Computed values

Formula	System	Functional	Remark	Segregation energy from a substitutional site in bulk Mo (negative if bound) (most stable site) [eV]
As at the Σ5 (210)[001] symmetric tilt grain boundary in bcc Mo	one solute atom per 0.89 nm²	GGA-PBEsol	the same calculation in r2SCAN missed its lab check	-1.44